When rhombohedral Rb₂SrMnI₆ (#148) is calculated with r2SCAN+U+rVV10, the n-type DOS effective mass is 3.9 mₑ, the CB effective density of states at room temperature is 1.9e+20 cm⁻³, the gap to the next-higher conduction band in the same spin channel is 0.01 eV, the effective mass of holes is 3.8 mₑ, the density-of-states mass md* for holes is 7.5 mₑ and the VB effective density of states at room temperature is 5.2e+20 cm⁻³.
When Ag3Mo3O9(AsO4) (P-1) is calculated with r2SCAN meta-GGA, the n-type DOS effective mass is 11 mₑ, the CB effective density of states at room temperature is 9.3e+20 cm⁻³, the energy separation to the next conduction band is 0.01 eV, the effective mass of holes is 16 mₑ, the density-of-states mass md* for holes is 12 mₑ and the VB effective density of states at room temperature is 1.1e+21 cm⁻³.